Calculated properties

Q: What does a collision-limit estimate on ωB97M(2)//PBE0-D3(BJ) give for the gas-phase reaction Zr(NMe2)3(OH) → Zr(NMe2)2(OH) + NMe2 (remark: not checked against measurements)?
A: The log10 of an upper bound on the high-pressure rate constant in s⁻¹ (200 °C) is -21.8, the log10 of an upper bound on the high-pressure rate constant in s⁻¹ (300 °C) is -14.7 and the log10 of an upper bound on the high-pressure rate constant in s⁻¹ (400 °C) is -9.7.

Q: What does r²SCAN+rVV10 give for a free-standing Hf0.5Zr0.5O2 slab (parent phase: polar orthorhombic Pca21, orientation: (011), cation layers: 8) (polar axis c, Hf and Zr in alternate planes, with 1 × (O replaced by NH) on each face per 37 Å² cell, faces named by its polarization as cut) (remark: not checked against measurements; the film left that phase as it relaxed, and what it became depends on the search)?
A: The excess stress per face along the cell's 5.25 Å edge (positive if tensile) is -4.79 N/m, the excess stress per face perpendicular to the cell's 5.25 Å edge (positive if tensile) is 9.28 N/m and the magnitude of the shear excess stress per face along the cell's 5.25 Å edge is 0.16 N/m.